First-principles data

O solute at the fcc Cu Σ3 (111)[1-10] STGB (coherent twin), interstitial dopant, areal concentration 6.02×10¹⁸ m⁻² / LAK + Landauer transport (remark: the same calculation in r2SCAN missed its lab check on pure metals' clean boundaries) / excess specific resistance relative to the clean boundary: 1.47 fΩ m² / specific resistance: 1.50 fΩ m² / mean reflection coefficient for electrons: 62.6 % / Landauer–Büttiker conductance per unit area: 0.4172 ×10¹⁵ S/m²